Computed values

crystal, symmetry, functional, result, observed
NaPF6, "P42/mcm, No. 132", r2SCAN, crystal density 3.02 g/cm^3; cohesive energy 4.15 eV per atom, "NaPF6 (cubic, Fm-3m): density = 2.505 g/cm³"
LaBiO2Cl2, P4mm, PBEsol, crystal density 6.71 g/cm^3, -
ReBiCs2O6, "R3m, No. 160", r2SCAN, crystal density 5.69 g/cm^3; formation energy ΔEcp relative to the most competing phases 138 meV atom⁻¹; cohesive energy 4.51 eV per atom, -
YThB2N2, Pmma, r2SCAN, crystal density 8.07 g/cm^3; formation energy ΔEcp relative to the most competing phases 32 meV atom⁻¹; cohesive energy 6.72 eV per atom; Fermi-level density of states 0.17 per eV per atom, -
Y2BiI, R-3m, r2SCAN, crystal density 6.66 g/cm^3; formation energy ΔEcp relative to the most competing phases 231 meV atom⁻¹; cohesive energy 3.85 eV per atom; Fermi-level density of states 0.53 per eV per atom, -
Sm2Ti2O7, P21, r2SCAN, crystal density 6.34 g/cm^3; formation energy ΔEcp relative to the most competing phases -26 meV atom⁻¹, -
BeLi3TeCl3, "R3m, No. 160", r2SCAN+rVV10, crystal density 2.73 g/cm^3; formation energy ΔEcp relative to the most competing phases 153 meV atom⁻¹; cohesive energy 3.46 eV per atom, -
GaLiS2, "P-4m2, No. 115", r2SCAN, crystal density 2.96 g/cm^3, GaLiS2 (Pna21): density = 2.94 g/cm³ (calculated X-ray density)
TaNa2AsO6, "Fm-3m, No. 225", r2SCAN, crystal density 6.14 g/cm^3; formation energy ΔEcp relative to the most competing phases 70 meV atom⁻¹; cohesive energy 5.20 eV per atom, -
BiLiTe2, "R-3m, No. 166", r2SCAN+D4, crystal density 6.65 g/cm^3; formation energy ΔEcp relative to the most competing phases 10 meV atom⁻¹, -
GaBaN, "P4/nmm, No. 129", r2SCAN+rVV10, crystal density 5.67 g/cm^3; formation energy ΔEcp relative to the most competing phases 106 meV atom⁻¹; cohesive energy 3.99 eV per atom; Fermi-level density of states 0.32 per eV per atom, -
LaKGeS4, "P21, No. 4", r2SCAN, crystal density 3.32 g/cm^3; formation energy ΔEcp relative to the most competing phases -34 meV atom⁻¹; cohesive energy 4.43 eV per atom, -
RbNaGa2As2, P-6m2, r2SCAN, crystal density 4.51 g/cm^3; cohesive energy 2.68 eV per atom; Fermi-level density of states 0.02 per eV per atom, -
TlBa4NaN2, "Cm, No. 8", PBEsol, crystal density 5.45 g/cm^3; Fermi-level density of states 0.44 per eV per atom, -
Na4ZnPCl3, P4/nmm, r2SCAN+rVV10, crystal density 2.62 g/cm^3; formation energy ΔEcp relative to the most competing phases 17 meV atom⁻¹; cohesive energy 3.11 eV per atom, -
Ca2NaN, "P63/mmc, No. 194", r2SCAN, crystal density 1.81 g/cm^3; formation energy ΔEcp relative to the most competing phases 7 meV atom⁻¹; cohesive energy 3.18 eV per atom; Fermi-level density of states 0.32 per eV per atom, -
CsAlTiO4, Imm2, r2SCAN, crystal density 3.50 g/cm^3; formation energy ΔEcp relative to the most competing phases 13 meV atom⁻¹; cohesive energy 5.96 eV per atom, -
SnGaZnNi3, "P-6m2, No. 187", r2SCAN, crystal density 7.99 g/cm^3; formation energy ΔEcp relative to the most competing phases 36 meV atom⁻¹; cohesive energy 3.84 eV per atom; Fermi-level density of states 0.37 per eV per atom, -
Ni4CeSi, "Cmmm, No. 65", r2SCAN, crystal density 8.25 g/cm^3; formation energy ΔEcp relative to the most competing phases -25 meV atom⁻¹; cohesive energy 5.10 eV per atom; Fermi-level density of states 0.79 per eV per atom, -
BiTl3Se3, "R3m, No. 160", r2SCAN, crystal density 7.84 g/cm^3; formation energy ΔEcp relative to the most competing phases 51 meV atom⁻¹; cohesive energy 2.73 eV per atom, -
Be2Nb2Si, "Fdd2, No. 43", r2SCAN, crystal density 6.06 g/cm^3; formation energy ΔEcp relative to the most competing phases 51 meV atom⁻¹; cohesive energy 5.52 eV per atom; Fermi-level density of states 0.16 per eV per atom, -
Al6Ga3Co2Sr, "P6/mmm, No. 191", r2SCAN, crystal density 4.61 g/cm^3; formation energy ΔEcp relative to the most competing phases 68 meV atom⁻¹; cohesive energy 3.80 eV per atom; Fermi-level density of states 0.14 per eV per atom, -
MoRb3O3F3, "R3, No. 146", r2SCAN, crystal density 4.00 g/cm^3; formation energy ΔEcp relative to the most competing phases -26 meV atom⁻¹; cohesive energy 4.56 eV per atom, -
RbHI2, "I4/mcm, No. 140", r2SCAN+rVV10, crystal density 3.90 g/cm^3; cohesive energy 2.39 eV per atom, -
Ga5IrU, "P4/mmm, No. 123", r2SCAN, crystal density 10.23 g/cm^3; formation energy ΔEcp relative to the most competing phases -73 meV atom⁻¹; cohesive energy 4.36 eV per atom; Fermi-level density of states 0.18 per eV per atom, -
La5ZrIn2, P4/mmm, r2SCAN+rVV10, crystal density 7.00 g/cm^3; cohesive energy 4.38 eV per atom; Fermi-level density of states 0.728 per eV per atom, -
Hf2TeI2, "R-3m, No. 166", r2SCAN+rVV10, crystal density 8.92 g/cm^3; formation energy ΔEcp relative to the most competing phases 211 meV atom⁻¹; cohesive energy 4.43 eV per atom, -
CaI2, "P-3m1, No. 164", r2SCAN+rVV10, crystal density 4.05 g/cm^3; formation energy ΔEcp relative to the most competing phases -704 meV atom⁻¹; cohesive energy 3.56 eV per atom, "density = 3.96 g/cm³ (hexagonal), cohesive energy = 227.5 kcal/mol (298 K)"
InSCl, R3m, rev-vdW-DF2, crystal density 4.06 g/cm^3, -
In2Pb2Te3, "R-3m, No. 166", r2SCAN+rVV10, crystal density 7.41 g/cm^3; formation energy ΔEcp relative to the most competing phases 12 meV atom⁻¹; cohesive energy 3.11 eV per atom; Fermi-level density of states 0.02 per eV per atom, -
PtKRb, "P4/nmm, No. 129", r2SCAN+rVV10, crystal density 5.27 g/cm^3; cohesive energy 2.59 eV per atom, -
Hg2Lu5N5, "I4/mmm, No. 139", r2SCAN+rVV10, crystal density 11.74 g/cm^3; formation energy ΔEcp relative to the most competing phases 148 meV atom⁻¹; cohesive energy 5.68 eV per atom; Fermi-level density of states 0.08 per eV per atom, -